{"compound": "thermal ALD of Mo on Mo(110) from Mo((CH3)3CN)2(N(CH3)2)2, then CH3OH", "system": "doses: 10 Pa for 2 s then 100 Pa for 10 s, with 5 s purges", "method": "a mean-field microkinetic model on optB88-vdW//rev-vdW-DF2 (worse than guessing on published processes)", "remark": "this model missed its lab check; the model has no sink for the precursor's carbon, so any that stays limits growth; saturation is unsure, as dense layers rebuild the surface; no growth of Mo, with solid C favoured; that may be false, as this functional puts deposition too far uphill; not yet steady", "net per-cycle Mo growth at 200 °C [atoms/nm²]": 0.00}